DFT results

Formula & Case & Method & Remark & Result \\
\hline
gaseous ZrClBr & name: bromochlorozirconium & ωB97X-D3(BJ) & - & ZPE 0.044 eV \\
gaseous AuF⁻ & doublet, anion of: gold monofluoride & ωB97X-D3(BJ) & - & ZPE 0.023 eV; vibrational frequency (harmonic) 372 cm^-1 \\
gaseous GaCl2(NC4H8) & name: dichloro(pyrrolidino)gallium & ωB97X-D3(BJ) & - & ZPE 3.351 eV \\
gaseous Fe(C2Me2)(CO)3 & name: (2-butyne)tricarbonyliron & ωB97X-D3(BJ) & - & ZPE 3.067 eV \\
gaseous SiH(OH)⁺ & doublet, cation of: hydrido(hydroxo)silicon & ωB97X-D3(BJ) & - & ZPE 0.547 eV \\
gaseous Al(OH)2⁻ & singlet, anion of: dihydroxoaluminium & ωB97X-D3(BJ) & - & ZPE 0.713 eV; min. harmonic vib. freq. 240 cm^-1; maximum harmonic vibrational wavenumber 3903 cm^-1 \\
gaseous GeH3 & name: germyl radical & ωB97X-D3(BJ) & - & ZPE 0.556 eV \\
gaseous SbCl3(OH2) & name: aquatrichloroantimony & ωB97X-D3(BJ) & - & ZPE 0.759 eV; min. harmonic vib. freq. 86 cm^-1; maximum harmonic vibrational wavenumber 3909 cm^-1 \\
gaseous AlCl(NMe2)2⁻ & doublet, anion of: chlorobis(dimethylamido)aluminium & ωB97X-D3(BJ) & - & ZPE 4.472 eV \\
gaseous SbHBr⁻ & singlet, anion of: bromohydridoantimony & ωB97X-D3(BJ) & - & ZPE 0.167 eV \\
gaseous Ni(CO)3(N2)⁻ & doublet, in loosely held pieces, anion of: tricarbonyl(dinitrogen)nickel & ωB97X-D3(BJ) & - & ZPE 0.802 eV \\
gaseous SeMe(SH) & name: methyl(sulfanyl)selenium & ωB97X-D3(BJ) & - & ZPE 1.297 eV; min. harmonic vib. freq. 147 cm^-1; maximum harmonic vibrational wavenumber 3197 cm^-1 \\
gaseous FeH2 & name: iron dihydride & ωB97X-D3(BJ) & - & ZPE 0.235 eV \\
gaseous WF5⁺ & singlet, cation of: tungsten pentafluoride & ωB97X-D3(BJ) & - & ZPE 0.349 eV; min. harmonic vib. freq. 111 cm^-1; maximum harmonic vibrational wavenumber 842 cm^-1 \\
gaseous TeBr3⁻ & singlet, anion of: tellurium tribromide & ωB97X-D3(BJ) & - & ZPE 0.052 eV \\
gaseous ScH3 & name: scandium trihydride & ωB97X-D3(BJ) & - & ZPE 0.381 eV \\
gaseous MoOBr4⁺ & doublet, rearranged, cation of: tetrabromooxomolybdenum & ωB97X-D3(BJ) & - & ZPE 0.208 eV; min. harmonic vib. freq. 31 cm^-1; maximum harmonic vibrational wavenumber 1163 cm^-1 \\
gaseous SeH(NHMe)⁺ & doublet, cation of: hydrido(methylamido)selenium & ωB97X-D3(BJ) & - & ZPE 1.702 eV; min. harmonic vib. freq. 93 cm^-1; maximum harmonic vibrational wavenumber 3587 cm^-1 \\
gaseous BBr3(CO)⁺ & doublet, cation of: tribromo(carbonyl)boron & ωB97X-D3(BJ) & - & ZPE 0.398 eV; min. harmonic vib. freq. 84 cm^-1; maximum harmonic vibrational wavenumber 2374 cm^-1 \\
gaseous BMe2(OAc) & name: (acetato)dimethylborane & ωB97X-D3(BJ) & - & ZPE 3.562 eV \\
gaseous SnMe3(OiPr)⁺ & doublet, cation of: isopropoxotrimethyltin & ωB97X-D3(BJ) & - & ZPE 5.603 eV \\
gaseous SiF3(OPh)⁻ & doublet, anion of: trifluoro(phenoxy)silane & ωB97X-D3(BJ) & the ion is at best metastable & ZPE 2.807 eV \\
gaseous SeEtF⁺ & doublet, cation of: ethylfluoroselenium & ωB97X-D3(BJ) & - & ZPE 1.853 eV \\
gaseous AlCl2(AsH3)⁻ & singlet, in loosely held pieces, anion of: (arsine)dichloroaluminium & ωB97X-D3(BJ) & - & ZPE 0.700 eV; min. harmonic vib. freq. 38 cm^-1; maximum harmonic vibrational wavenumber 2314 cm^-1 \\
gaseous Ni(PMe3)⁻ & doublet, in loosely held pieces, anion of: (trimethylphosphine)nickel & ωB97X-D3(BJ) & - & ZPE 3.096 eV \\
gaseous SnFCl3 & name: trichlorofluorotin & ωB97X-D3(BJ) & - & ZPE 0.159 eV; min. harmonic vib. freq. 102 cm^-1; maximum harmonic vibrational wavenumber 662 cm^-1 \\
gaseous Mn(CO)4⁻ & triplet, anion of: tetracarbonylmanganese & ωB97X-D3(BJ) & - & ZPE 0.890 eV \\
gaseous Ge(SH)2⁺ & doublet, cation of: bis(sulfanyl)germanium & ωB97X-D3(BJ) & - & ZPE 0.521 eV; min. harmonic vib. freq. 102 cm^-1; maximum harmonic vibrational wavenumber 2713 cm^-1 \\
gaseous AuS⁺ & triplet, cation of: gold monosulfide & ωB97X-D3(BJ) & - & ZPE 0.023 eV; vibrational frequency (harmonic) 369 cm^-1 \\
gaseous RuBr3⁺ & triplet, cation of: ruthenium tribromide & ωB97X-D3(BJ) & a ground state's spin is unsure & ZPE 0.076 eV \\
gaseous CdF & name: cadmium monofluoride & ωB97X-D3(BJ) & - & ZPE 0.032 eV; vibrational frequency (harmonic) 512 cm^-1 \\
gaseous PbBr3 & name: lead tribromide & ωB97X-D3(BJ) & - & ZPE 0.051 eV \\